DFT results

[r2SCAN] In2AlP2As (space group I-4m2): volume per atom = 24.6 Å3/atom